We ran r2SCAN+rVV10 on BiCuSr [P6<sub>3</sub>/mmc, #194] and found that its u<sub>rms</sub> of Sr along c at 298 K is 0.103 Å, its square root of the mean-square displacement (MSD) of Sr along an axis normal to c at 298 K is 0.106 Å, its u<sub>rms</sub> of Cu along c at 298 K is 0.149 Å, its square root of the mean-square displacement (MSD) of Cu along an axis normal to c at 298 K is 0.103 Å, its u<sub>rms</sub> of Bi along c at 298 K is 0.116 Å and its square root of the mean-square displacement (MSD) of Bi along an axis normal to c at 298 K is 0.086 Å.

When ordered TiGe<sub>0.25</sub>Si<sub>0.75</sub> [P2<sub>1</sub>/m, #11] is calculated with r²SCAN, the root-mean-square displacement of titanium atoms along a at 298 K is 0.062 Å, the u<sub>rms</sub>(Ti) along b at 298 K is 0.065 Å, the u<sub>rms</sub> of Ti along c at 298 K is 0.063 Å, the root-mean-square displacement of germanium atoms along a at 298 K is 0.063 Å, the u<sub>rms</sub>(Ge) along b at 298 K is 0.060 Å and the u<sub>rms</sub> of Ge along c at 298 K is 0.066 Å.

When ordered Ba<sub>0.5</sub>Ca<sub>0.5</sub>ScF<sub>5</sub> [I4/mmm, #139] is calculated with r²SCAN, the u<sub>rms</sub> of Ba along c at 298 K is 0.105 Å, the square root of the mean-square displacement (MSD) of Ba along an axis normal to c at 298 K is 0.100 Å, the u<sub>rms</sub> of Ca along c at 298 K is 0.076 Å, the square root of the mean-square displacement (MSD) of Ca along an axis normal to c at 298 K is 0.077 Å, the u<sub>rms</sub> of Sc along c at 298 K is 0.074 Å and the square root of the mean-square displacement (MSD) of Sc along an axis normal to c at 298 K is 0.070 Å.

When Cu<sub>3</sub>Ca<sub>2</sub>O<sub>5</sub> [Cmmm, #65] is calculated with r²SCAN, the root-mean-square displacement of calcium atoms along a at 298 K is 0.081 Å, the u<sub>rms</sub>(Ca) along b at 298 K is 0.082 Å, the u<sub>rms</sub> of Ca along c at 298 K is 0.082 Å, the root-mean-square displacement of copper atoms along a at 298 K is 0.059 Å, the u<sub>rms</sub>(Cu) along b at 298 K is 0.060 Å and the u<sub>rms</sub> of Cu along c at 298 K is 0.102 Å.